GGA-PBEsol predicts that cubic ordered Zr0.25Ti0.75Re in Im-3m, No. 229 has a total magnetic moment per atom of 0.00 μB/atom.

r2SCAN+rVV10 gives a cubic NaBr (100)/hexagonal InN (11-20) stack a work of separation of 1.00 J m⁻², a shortest nearest-neighbor distance across the interface of 2.35 Å and an interfacial dipole energy of -0.965 eV.

r2SCAN+rVV10 with HSE06 band edges gives cubic Si (110)/orthorhombic Bi2Al4O9 (010) a valence band discontinuity ΔEv (positive if higher in Si) of 2.56 eV and a conduction band discontinuity ΔEc (positive if higher in Si) of -0.186 eV.

r2SCAN+rVV10 gives Fm-3m Ir(111) on P4/mmm MnIr(101) a work of separation of 5.44 J m⁻², a shortest nearest-neighbor distance across the interface of 2.68 Å and a V_CPD of 0.660 eV.

r2SCAN+rVV10 with HSE06 band edges predicts that HfNCl on BiOBr has a conduction band discontinuity ΔEc (positive if higher in HfNCl) of 0.761 eV.

r2SCAN+rVV10 gives a cubic CuBr (110)/tetragonal CdSiAs2 (101) stack, lattice match 2 a work of separation of 0.396 J m⁻², a shortest nearest-neighbor distance across the interface of 2.30 Å and an interfacial dipole energy of 0.369 eV.

r2SCAN+rVV10 with HSE06 band edges gives a vertical PtO2/PbFI heterostructure of monolayers a conduction band discontinuity ΔEc (positive if higher in PtO2) of -0.632 eV.

r2SCAN with HSE06 band edges predicts that the TiN/CdTe (110) interface (remark: this method failed a lab check: a barrier's change between two contacts on one III–V crystal; this method failed a lab check: a barrier's change between two nitrides or other such compounds on Si or Ge) has an n-type SBH of 0.333 eV and a p-type SBH of 0.910 eV.

r2SCAN+rVV10 with HSE06 band edges predicts that hexagonal WSe2 (0001)/tetragonal AlInP2 (112) [zincblende (110)] has a valence band discontinuity ΔEv (positive if higher in WSe2) of 0.701 eV and a conduction band discontinuity ΔEc (positive if higher in WSe2) of -0.0699 eV.

r²SCAN gives tetragonal U2YC3 in I4/mmm, No. 139 a ρ_calc of 10.44 g/cm³, a decomposition energy (negative if stable) of 45 meV per atom, a cohesive energy Ec of 6.65 eV/atom and a density of states at the Fermi energy of 0.65 per eV per atom.

r2SCAN+rVV10 with HSE06 band edges gives TiO2 (110) [P4_2/mnm]/tetragonal ScVO4 (100) a valence band discontinuity ΔEv (positive if higher in TiO2) of 0.680 eV and a conduction band discontinuity ΔEc (positive if higher in TiO2) of -0.0847 eV.

r2SCAN+rVV10 gives Fm-3m Ir2P(100) on I4/mmm TiAl3(001) a work of separation of 6.77 J m⁻², a shortest nearest-neighbor distance across the interface of 2.60 Å and a V_CPD of 0.954 eV.